Simulation summary

PET-OMat-S (machine-learned potential) predicts that cubic Mn4P in Pm-3m (remark: not the ground state) has a shear modulus (Hill average) of 17.37 GPa, a Young's modulus (Hill average) of 46.96 GPa, an elastic constant C11 of 159.0 GPa, an elastic constant C12 of -0.32 GPa, an elastic constant C44 of 1.28 GPa and a Poisson's ratio (Hill average) of 0.352.